Computed values

Formula  Space group  Case  Functional  Remark  Substitution energy [eV]
AlB2-type niobium diboride  P6/mmm  niobium-site nickel (NiNb), 1 in 8  r2SCAN  doubtful  2.27
Sc2PBi  R-3m  La substituting for Sc, 1 in 14  r2SCAN  -  0.03
MgPb3Sn2Te6  P-1  S substituting for Te (next to 3 Pb and 3 Sn), 1 in 18  PET-OMAD-S (machine-learned potential)  -  -0.19
beta-germanium(IV) nitride  -  germanium-site scandium (ScGe), 1 in 12  MACE-MPA-0+D3(BJ) (machine-learned potential)  -  -1.79
ordered TiTa0.5Nb0.5N2  I4/mmm  nitrogen-site carbon (CN) (next to 1 Nb, 1 Ta and 4 Ti), 1 in 20  optB88-vdW  doubtful: it includes the strain energy of another functional's geometry  1.59
titanium germanide (Ti5Ge3)  P6_3/mcm  germanium-site platinum (PtGe), 1 in 12  r2SCAN+SOC  doubtful: it includes the strain energy of another functional's geometry  0.19
Ti5C4N  R-3m  nitrogen-site oxygen (ON), 1 in 4  PBEsol  -  -1.75
Ta-Rh compound TaRh7  Fm-3m  rhodium-site iridium (IrRh) (next to 12 Rh), 1 in 28  r2SCAN+rVV10  doubtful: it includes the strain energy of another functional's geometry  -0.14
MgScZr2C  P4/mmm  Si substituting for C, 1 in 6  BEEF-vdW  doubtful: it includes the strain energy of another functional's geometry  2.23
rhombohedral nickel carbide  -  nickel-site tantalum (TaNi), 1 in 24  SevenNet-0 (machine-learned potential)  -  -0.90
Sc-Mn-Fe compound ScMnFe4  F-43m  iron-site osmium (OsFe), 1 in 16  BEEF-vdW  doubtful: it includes the strain energy of another functional's geometry  -0.42
ordered In0.75Al0.25Sb  I-42m  indium-site gallium (GaIn) (site 2 of 2), 1 in 12  r2SCAN+D3(BJ)-ATM  -  0.07
Be-Hf compound Be17Hf2  R-3m  hafnium-site titanium (TiHf), 1 in 4  HSE06  -  0.41
fluorite-type PtSn2  Fm-3m  Mn substituting for Sn, 1 in 16  r2SCAN  doubtful  -0.52
BaPb2C2O6F2  R-3m  lead-site copper (CuPb), 1 in 8  MACE-MPA-0+D3(BJ) (machine-learned potential)  -  2.95
LaAuBi  P63/mmc  Pd substituting for Au, 1 in 12  r2SCAN  -  -0.11
Ba-Pt-In compound BaPt4In6  P-6m2  indium-site lead (PbIn) (12-fold site), 1 in 18  optB88-vdW  doubtful: it includes the strain energy of another functional's geometry  0.65
L12 Ni3In  -  nickel-site platinum (PtNi), 1 in 24  PBEsol  -  -0.47
Sc4Te4Se  C2/m  tellurium-site phosphorus (PTe) (5-fold site), 1 in 12  r2SCAN  -  -0.29
Sn4Ge3Si5  Pm  tin-site lead (PbSn) (next to 2 Si and 2 Sn), 1 in 8  HSE06  doubtful: it includes the strain energy of another functional's geometry  0.64
Ta-Mo compound TaMo3  P4/nmm  tantalum-site tungsten (WTa), 1 in 8  PET-OMat-S (machine-learned potential)  -  0.42
magnesium zinc antimonide (Mg2ZnSb2)  P3m1  zinc-site gallium (GaZn), 1 in 9  PBEsol  -  0.13
ordered Hg0.25Zn0.75Se0.5Te0.5  R3m  zinc-site iron (FeZn) (site 2 of 3), 1 in 12  HSE06  doubtful: it includes the strain energy of another functional's geometry  0.76
Sc-Pd-Cu compound ScPd2Cu  P4/mmm  copper-site silver (AgCu), 1 in 8  SevenNet-l3i5 (machine-learned potential)  -  0.18